First-principles data

Within HSE06 with spin–orbit coupling, RhSn in P213 is found to have an intrinsic carrier density at 300 K of 4.9e+20 cm⁻³, an intrinsic carrier density at 600 K of 5.7e+20 cm⁻³ and an intrinsic carrier density at 900 K of 6.9e+20 cm⁻³.
Electron carriers in Cu4HfS4 in I-42m was studied in HSE06 with spin–orbit coupling, where its Seebeck coefficient α for a doping density of 1e+18/cm³ at 900 K equals -674 μV/K, its Seebeck coefficient α for a doping density of 1e+19/cm³ at 900 K equals -476 μV/K, its Seebeck coefficient α for a doping density of 1e+20/cm³ at 900 K equals -283 μV/K and its Seebeck coefficient α for a doping density of 1e+21/cm³ at 900 K equals -127 μV/K.